Calculated properties

Within r²SCAN, AlNbO4 (space group #60) is found to have a shear modulus μ of 120 GPa, a Young's modulus of 310 GPa, a Poisson's ratio ν of 0.29, a crystallographic density Dx of 5.07 g/cm^3, a bulk modulus (K) of 249 GPa and an elastic anisotropy index Aᵁ of 0.52.